Mg4BrClI6 (No. 8) by rVV10 => V/N 33 Å3/atom
TlRbSe (No. 216) by SevenNet-0 (machine-learned potential) => V/N 40 Å3/atom
MgAgP (P4/nmm) by PBEsol => V/N 17 Å3/atom
Ir4NiAu (No. 123) by GAM => V/N 14 Å3/atom